Computed values

Calculations on ZrTiCoSi2 (space group I-4m2) with revPBE yield a density of states within about 0.4 eV of the Fermi level of 0.817 states/eV per atom, a spin polarisation near the Fermi level of 24.62 % and a largest spin moment on one atom of 0.700 μB.